First-principles data

r2SCAN run on Ni4PtPd2Mn in P4/mmm finished: bulk modulus = 189 GPa
PET-OMAD-S (machine-learned potential) run on ScIn2Al2As5 in R3m finished: bulk modulus = 60 GPa
PBEsol run on Sn6CuPt in R-3 finished: bulk modulus = 70 GPa
SevenNet-0 (machine-learned potential) run on Mn2VGe in P4/mmm (remark: doubtful: it relaxed to a cell whose proportions differ from the given one's by over 8%) finished: bulk modulus = 154 GPa
r2SCAN run on Al2PtCo2IrMn2 in P-4m2 finished: bulk modulus = 192 GPa
PET-OMat-S (machine-learned potential) run on GaScB2O6 in R-3 finished: bulk modulus = 171 GPa
optB88-vdW run on Bi3Sb2Se in Immm finished: bulk modulus = 49 GPa
MACE-MPA-0 (machine-learned potential) run on Au2Ba in P6/mmm finished: bulk modulus = 43 GPa
r2SCAN run on Cu6YLaCa in P6/mmm finished: bulk modulus = 70 GPa
r2SCAN run on TiLa2SrO6 in R-3, keeping the SrLa2SnO6 lattice finished: bulk modulus = 78 GPa
LDA run on NiMg2 in Fm-3m finished: bulk modulus = 58 GPa
HISS run on Al2Ba3Ge2 in Immm finished: bulk modulus = 37 GPa
PBEsol run on AuRb5O2Se in P4/mmm finished: bulk modulus = 24 GPa
PBEsol run on Mg3Co4Ga in P4/mmm, on the lattice of Mg3Rh4Ga finished: bulk modulus = 69 GPa
MACE-MPA-0 (machine-learned potential) run on CdHg3S4 in P-43m, on the lattice of MgHg3S4 finished: bulk modulus = 58 GPa
PET-MAD-S 1.6 (machine-learned potential) run on CuIn5Se6S2 in R3m finished: bulk modulus = 63 GPa
r2SCAN run on AuSi in P63/mmc finished: bulk modulus = 118 GPa
PET-OMat-S (machine-learned potential) run on Cu5Co2Ni5 in C2/m finished: bulk modulus = 177 GPa
r2SCAN+rVV10 run on PbSb2S4 in R-3m finished: bulk modulus = 40 GPa
PBEsol run on Ga2PbPt2 in P63/mmc finished: bulk modulus = 117 GPa
SevenNet-l3i5 (machine-learned potential) run on ZrPtSi in P-62m finished: bulk modulus = 185 GPa
LDA run on In2CuAsSe2 in I-4m2 finished: bulk modulus = 65 GPa
PBEsol+D3 run on BiNa2Cs in Fm-3m, keeping the CsNa2Sb lattice finished: bulk modulus = 22 GPa
r2SCAN run on Mn2BeMgTe4 in R3m (remark: not the ground state) finished: bulk modulus = 43 GPa